DFT results

We ran r2SCAN+rVV10 on Ta4TiC5 in R-3m and found that its DOS near E$_F$ (about ±0.2 eV) is 0.275 states/eV per atom.